DFT results

Formula	Symmetry	Functional	Remark	Energy of mixing from FeAl2F9 and FeGa2F9 in the P-3m1 structure [meV/atom]
FeAlGaF9	P3m1, trigonal	LDA+U	doubtful: it includes the strain energy of another functional's geometry	2.054